WC run on NaLiMnS2 [P1], neutral Li vacancy, 30-atom cell, from the pure elements (remark: doubtful: it includes the strain energy of another functional's geometry) finished: formation enthalpy = 2.97 eV
DFT (r2SCAN) run on InAlAsSb [R3m, #160], point defect Cd_{In} (next to 1 As and 3 Sb), on 1 of 8 sublattice sites (remark: doubtful: the moment doesn't fit the electron count, so bands are partly filled on this k-mesh) finished: calculated electronic gap between occupied and empty levels = 0.000 eV
hybrid DFT (HSE06) run on Ag4Zn2SnSiO8 [P1] finished: density ρ = 6.116 g cm⁻³, average nearest-neighbor distance ⟨dNN⟩ = 1.956 Å, length of lattice vector a = 5.572 Å, lattice parameter b = 5.686 Å, length of lattice vector c = 7.175 Å, average distance from Si to its 4 nearest neighbors = 1.643 Å
r²SCAN+SOC run on BaPdP [P6̄m2, #187], neutral point defect v_{P}, relative to the pure elements, supercell of 24 atoms (remark: doubtful) finished: formation enthalpy = 2.31 eV
DFT (LDA) run on Ni4ZnAl3 [P4/mmm] finished: DOS within ~0.4 eV of EF = 0.468 states/eV per atom
PBEsol+U run on BaSrNi₂O₆ [P6̄m2, #187] (remark: doubtful: the cell and its end members may not have kept one structure) finished: energy relative to the composition-weighted average of BaNiO₃ and SrNiO₃ in their P63/mmc forms = 10.60 meV per atom
HISS run on AmI₂ (001) surface [P2₁/c, #14], slab thickness = 11.4 Å finished: magnetic moment = 2.33 μ_B/atom
DFT (LDA) run on CsRbTe [P4/nmm], Se substituting for Te, 1 in 8 (remark: doubtful: it includes the strain energy of another functional's geometry) finished: substitution energy = -0.06 eV
DFT (r2SCAN) run on Sr₃AuSn₃ [P1̄, #2], neutral point defect v_{Sr} (7-fold site), 28-atom simulation cell finished: avg. 1NN radial relaxation around the defect (+ outward, − inward) = 0.018 Å, maximum host-atom displacement = 0.159 Å
AM05 run on LaRhAsO [P4/nmm], (100) surface, 4.1 Å film finished: calculated energy gap = 0.00 eV
DFT-PBEsol run on trirutile MgBi₂O₆, point defect Ta_{Bi}, on 1 of 8 sublattice sites finished: substitution energy = -6.94 eV
DFT (r2SCAN) run on CaZnGa₃ [I4̄m2, #119], neutral point defect Ca_{Zn}, 25-atom simulation cell finished: DOS within ~0.4 eV of EF = 0.223 states/eV per atom
DFT (r2SCAN) run on Cs₆Y₆Zn₆BiSe₁₇ [Amm2, #38] finished: length of lattice vector a = 10.97 Å, lattice parameter b = 12.54 Å, length of lattice vector c = 16.36 Å
hybrid DFT (HSE06) run on Mg₂HfO₄ [C2/m, #12] finished: cell volume per atom = 12.7 Å3/atom
r²SCAN+D3(BJ)-ATM run on Y₄AlCl₅ (010) surface [C2/m, #12], slab thickness = 7.5 Å finished: specific surface energy = 0.78 J m-2
DFT (r2SCAN) run on MnCu₅Ge₂ [Amm2, #38] (remark: not the ground state) finished: cell volume per atom = 12.8 Å3/atom
vdW-DF-C09 run on CaCuW₂O₈ [P1̄, #2], neutral point defect Hᵢ, 36-atom simulation cell (remark: doubtful: the run may have ended in a false, metastable or unconverged electronic or spin state) finished: total magnetization of the cell = 0.000 μ_B, maximum site-projected spin moment = 0.000 μ_B
N12 run on TlGeSbBr₆ (112̄0) surface [P312, #149], slab thickness = 7.1 Å finished: electron affinity = 3.47 eV
DFT (r2SCAN) run on VO [P4/nmm, #129], neutral point defect Va_{V}, O-rich environment, 32 atoms per supercell (remark: doubtful: the cells may be in different spin or electronic states, so their differences needn't come from the stated change) finished: formation enthalpy = -10.84 eV
DFT-PBEsol run on Sc₆Ga₂O [Fm3̄m, #225], neutral point defect v_{O}, relative to the pure elements, supercell of 36 atoms finished: formation enthalpy = 6.38 eV
DFT (r2SCAN) run on NiSnO₃ [R3̄, #148] finished: cell volume per atom = 11.1 Å3/atom
DFT (r2SCAN) run on MgYPd5P2 [P4/mmm], neutral Mg vacancy, 36-atom cell, from the pure elements finished: formation enthalpy = 2.88 eV
DFT (r2SCAN) run on V₂Ru₃Ir₃ [Pm, #6] finished: length of lattice vector a = 5.411 Å, lattice parameter b = 4.280 Å, length of lattice vector c = 5.420 Å
HISS run on AlP₃, film, in (101̄1) orientation,, thickness ~10 Å, Ga replacing the outermost Al atoms (remark: doubtful: this k-mesh is coarse for a metal) finished: electron affinity = 4.40 eV
DFT-PBEsol run on YAuO₂ [R3̄m, #166] finished: cell volume per atom = 16.2 Å3/atom
optPBE-vdW run on NiAs-type IrSb (112̄0) surface, slab thickness = 8.0 Å finished: calculated energy gap = 0.00 eV
rev-vdW-DF2 run on SrGe₂P₂ [R3̄m, #166] finished: DOS within ~0.2 eV of EF = 0.057 states/eV per atom
HSE12+SOC run on CsPdBr₃ (010) surface [C2/m, #12], slab thickness = 16.1 Å finished: calculated energy gap = 3.20 eV
hybrid DFT (HSE06) run on Ca₂AgTeO₆ [P1, #1], neutral point defect Agᵢ, relative to the pure elements, supercell of 30 atoms (remark: doubtful: it includes the strain energy of another functional's geometry) finished: formation enthalpy = 0.38 eV
vdW-DF-cx run on CuP2BiSe6 [R-3], sheet, 1 layer (remark: doubtful) finished: ionisation energy = 5.91 eV
WC run on CaMoO4 [P4/nbm] finished: formation enthalpy = -2.71 eV/atom; vs measured: CaMoO4 (I41/a): formation enthalpy -1544.6 kJ/mol (298 K)
hybrid DFT (HSE06) run on Zr₃Ir₂RhAl₃ (101̄0) surface [P6̄2m, #189], slab thickness = 18.3 Å finished: DOS within ~0.2 eV of EF = 0.502 states/eV per atom